Simulation summary

A neutral Li interstitial in NiO (Fm-3m) (32-atom cell, O-rich) was studied in GGA-PBEsol (remark: doubtful: the cells may be in different spin or electronic states, so their differences needn't come from the stated change), where its energy of formation equals -0.52 eV.

Ba4BiAsSb2O12 (I4/mmm) was studied in MACE-MPA-0 (machine-learned potential), where its Hill shear modulus equals 60.17 GPa, its VRH Young's modulus equals 154.7 GPa, its maximum zone-centre phonon frequency ω_max of the modelled cell equals 600.7 1/cm, its Poisson's ratio from the Hill-averaged bulk and shear moduli equals 0.285, its polycrystalline longitudinal sound velocity equals 5.422 km/s and its polycrystalline transverse sound velocity equals 2.971 km/s.

Within GGA-PBEsol, neutral H_{i} in CaI2 (Pnnm, No. 58) (calcium-rich, 24 atoms/cell) is found to have an energy of formation of 2.00 eV.

N_{O} (4-fold site) in HfO2 (Pbca, No. 61) (1 of 32 replaced) was studied in r²SCAN, where its energy of substitution equals 5.62 eV.

Within MACE-MPA-0+D3(BJ) (machine-learned potential), neutral Sb_{In} (next to 1 As and 3 Sb) in In2AsSb (P3m1, No. 156) (relative to the pure elements, supercell of 36 atoms) is found to have an energy of formation of 1.08 eV.

Within HSE06@PBE, In3Se2S (Cm, No. 8) is found to have a calculated minimum direct band gap of 1.104 eV.

Within PET-MAD-S 1.6+D3(BJ) (machine-learned potential), Y2Ga2AlInN6 (P1) is found to have a ΔHf of -1.12 eV/atom.

Within WC, the (11-20) surface of wurtzite GaP (P63mc) (3.9 Å film) is found to have an ionization potential (IP) of 5.72 eV. Measurements on GaP (F-43m) find an ionisation energy of 6.01 eV.

The (11-20) surface plane of Li2ClI (R-3m, No. 166) (10.0 Å thick layer) was studied in RPBE, where its ionization potential (IP) equals 5.51 eV.

Fe3Sn (Fm-3m) was studied in MACE-MPA-0 (machine-learned potential), where its ΔHf equals 0.09 eV/atom.

Neutral Sb_{Pd} (4-fold site) in LaPd2Sb2 (P4/nmm, No. 129) (relative to the pure elements, supercell of 30 atoms) was studied in GGA-PBEsol, where its energy of formation equals 2.27 eV.

Within HSE06@PBE, the (1 0 0) surface plane of cassiterite (SnO2) (7.2 Å thick layer) (remark: doubtful: the step to a band edge, which was taken from another method's bands, may not hold here) is found to have an ionization potential (IP) of 9.18 eV. When SnO2 (P42/mnm) is measured, the ionisation energy is 8.6 eV.

Within SevenNet-l3i5 (machine-learned potential), N_{O} in YAuO2 (P63/mmc, No. 194) (-1.5% biaxial strain in the (0001) plane, 1/16 doping) is found to have an energy of substitution of 4.07 eV.

Lu_{Y} in YAuGe (Cmc21, No. 36) (1 of 8 replaced) was studied in PET-OMat-S (machine-learned potential), where its energy of substitution equals 0.22 eV.

Within LDA, neutral V_{In} (site 3 of 3) in In3GaO6 (R3, No. 146) (relative to the pure elements, supercell of 40 atoms) (remark: doubtful: it includes the strain energy of another functional's geometry) is found to have an energy of formation of 9.17 eV.

CsRbSBr3I3 (R3m) was studied in LDA (VWN), where its calculated band gap equals 0.66 eV.

Within MACE-MPA-0 (machine-learned potential), Sc3BiO4S2 (Amm2, No. 38) is found to have a maximum zone-centre phonon frequency ω_max of the modelled cell of 646.5 1/cm.

The (100) surface of monoclinic InGaO3 (C2/m) (19.0 Å film) was studied in LDA (remark: doubtful: it includes the strain energy of another functional's geometry), where its surface energy per unit area equals 0.73 J/m2.

Neutral V_{Au} (12-fold site) in Au5Cd8 (I-43m, No. 217) (cadmium-rich, 26 atoms/cell) was studied in r2SCAN+D3(BJ) (remark: doubtful), where its energy of formation equals 0.15 eV.

GaAl4P5 (Cm) was studied in HSE06@PBE, where its calculated widest band gap in the vicinity of the Fermi level equals 2.240 eV and its calculated gap between the highest occupied and lowest unoccupied levels equals 2.240 eV.

Ge3SiO8 (P2/m, No. 10) was studied in optB88-vdW, where its hole effective mass (harmonic mean over directions) equals 1.359 m₀.

Within GGA-PBEsol, the (0001) surface plane of beta-Ge3N4 (P63/m, No. 176) (6.2 Å thick layer) is found to have a conduction band minimum below the vacuum level of 5.13 eV.

Within GGA-PBEsol, the (101) surface of θ-Al2Cu (I4/mcm) (5.7 Å film) is found to have an E_vac − EF of 4.32 eV.

The (110) surface of RuO2 (Pa-3) (6.8 Å film) was studied in GGA-PBE, where its E_vac − EF equals 4.85 eV. Measurements on RuO2 (P42/mnm) find a work function of 5 eV (approximate, electrode).